Calculated properties

formula	symmetry	method	magnetic anisotropy constant [MJ/m³]	magnetic anisotropy energy [meV per magnetic atom]
Rb$_3$Sc$_3$CrSe$_8$	R$\bar{3}$m, no. 166	r2SCAN with spin–orbit coupling	-0.033	-0.086